Simulation summary

rev-vdW-DF2 predicts that dissociative loss of Br from Al(CH3CH(CH2)CH3)2Br* to Al(CH3CH(CH2)CH3)2* + Br* on Al-terminated ZrAl3(110) of D0₂₃ type (remark: this method puts whole depositions too far uphill) has a reaction energy with each species adsorbed separately of -0.14 eV.